Simulation summary

## NbCl5 adsorbed on bare Ru(0001), coverage 0.99 per nm², intact
r²SCAN+rVV10 results
shortest adsorbate–surface Nb–Ru distance: 2.47 Å
shortest adsorbate–surface Cl–Ru distance: 2.42 Å
maximum change in Nb–Cl bond length upon adsorption: 0.370 Å